| Formula | Space group | Case | Theory | Remark | Result | expt. |
|---|---|---|---|---|---|---|
| tetragonal MgSc2Au2 | P4/mbm, #127 | - | optB86b-vdW | doubtful: it includes the strain energy of another functional's geometry | formation energy -0.7 eV/atom | - |
| trigonal Ga6N3PAs2 | P31m, #157 | - | PET-OMAD-S (machine-learned potential) | - | elastic constant C44 38.30 GPa; highest zone-centre vibration of the computed cell 557.9 cm⁻¹; Poisson's ratio (Hill average) 0.310; Vickers hardness (empirical estimate) 6.453 GPa; longitudinal speed of sound in a polycrystal 5.331 km/s; transverse speed of sound in a polycrystal 2.797 km/s | - |
| CrB-type VB | Cmcm | (100) surface, 7.5 Å film | SCAN+rVV10 | - | work function 4.3 eV | - |
| A15 Mo3Ge | Pm-3n, #223 | - | SCAN+rVV10 | - | density of states within about 0.4 eV of the Fermi level 0.477 states/eV per atom | - |
| tetragonal Sc3CuAl2(101) slab | P4/mmm, #123 | 12.3 Å thick layer | HSE06 | doubtful: it includes the strain energy of another functional's geometry | surface energy 1.6 J/m2 | - |
| cubic Cr4AlTe8 | F-43m, #216 | - | PBEsol | - | volume 26 Å³/atom | - |
| trigonal NiAuAgIn2(11-20) slab | P3m1, #156 | 6.6 Å thick layer | MACE-MPA-0 (machine-learned potential) | - | surface energy 0.7 J/m2 | - |
| orthorhombic Sc6Cu5Zn | Cmmm, #65 | W_Sc (next to 7 Cu, 6 Sc and 1 Zn), site fraction 1/18 | HSE06 | - | substitution energy 2.7 eV | - |
| monoclinic CaY3Bi4(110) slab | P2/c, #13 | 11.2 Å thick layer | HSE06 | doubtful | density of states within about 0.2 eV of the Fermi level 0.491 states/eV per atom | - |
| In4NP3 | Amm2 | Ge substituting for In (next to 4 P), 1 in 16 | r²SCAN | - | substitution energy -0.1 eV | - |
| tetragonal TiPt5P | P4/mmm, #123 | Cl_P, site fraction 1/4 | r²SCAN | - | substitution energy 3.8 eV | - |
| hexagonal BaGa4O7 | P63/m, #176 | - | HISS | - | mean electron effective mass 0.35 m_e | - |
| cubic Al3GaAs4 | P-43m, #215 | - | PET-MAD-S 1.6 (machine-learned potential) | - | formation energy -0.6 eV/atom | - |
| TaMoN | R3m | (11-20) surface, 4.4 Å film | PBEsol | - | work function 3.8 eV | - |
| Rb2NaZrOF5 | I4mm | - | r²SCAN | - | calculated smallest direct gap 5.614 eV | - |
| ReO3 | P6/mmm | (10-10) surface, 9.3 Å film | HSE12s+SOC | - | work function 7.2 eV | ReO3 (Pm-3m): work function 6.75 eV (polycrystalline thin film) |